DFT results

| formula | space group | theory | result |
|---|---|---|---|
| LiHgPu2O8 | Cmmm | r²SCAN+U | closest Pu–O contact distance 1.80 angstrom; closest Li–O contact distance 2.00 angstrom; closest Hg–O contact distance 2.02 angstrom |
| TiCoIrPt | Pmmm | DFT-r2SCAN | main component V_zz of the EFG tensor at Ti 1.43 ×10²¹ V/m²; η_Q(Ti) 0.82; magnitude of the Ti quadrupole coupling constant 8.52 MHz; frequency of the uppermost Ti NQR line 1.70 MHz; main component V_zz of the EFG tensor at Co 3.52 ×10²¹ V/m²; η_Q(Co) 0.70 |